Calculated properties

r²SCAN gives a neutral Sc vacancy (next to 11 H) in Sc4H11F (Cm) (32-atom cell, from the pure elements) a formation energy of 5.2 eV.
r²SCAN predicts that the neutral strontium vacancy (VSr) in orthorhombic strontium calcium molybdenum nitride (Sr₂CaMoN₄) (Pmn2₁, no. 31) (32-atom cell, from the pure elements) has a formation energy of 5.9 eV.
GGA-PBEsol predicts that a neutral nickel antisite on the antimony site (NiSb) in orthorhombic NiSbO₂ (C222₁, no. 20) (32-atom cell, from the pure elements) has a formation energy of 1.7 eV.
HSE gives a neutral Sn-on-Pb antisite in Pb2SnS2Te (P-3m1) (24-atom cell, from the pure elements) a formation energy of 0.2 eV.
GGA-PBEsol predicts that the neutral beryllium vacancy (VBe) in tetragonal beryllium copper iodide (BeCu₂I₄) (I4̄2m, no. 121) (35-atom cell, from the pure elements) has a formation energy of 1.7 eV.
HSE06+D3(BJ) predicts that a neutral sulfur antisite on the selenium site (SSe) (site 2 of 4) in trigonal Sn₅S₆Se₄ (P3m1, no. 156) (45-atom cell, from the pure elements) (remark: doubtful: it includes the strain energy of another functional's geometry) has a formation energy of -0.2 eV.
r2SCAN+rVV10 predicts that a neutral Ta vacancy (site 1 of 3) in Ta5W3 (P4/mmm) (32-atom cell, Ta-rich) has a formation energy of 5.5 eV.
r2SCAN+SOC predicts that a neutral copper antisite on the tin site (CuSn) (site 2 of 2) in tetragonal Pd₁₂CuSn₃ intermetallic (P4/mmm, no. 123) (32-atom cell, from the pure elements) (remark: doubtful: it includes the strain energy of another functional's geometry) has a formation energy of 1.8 eV.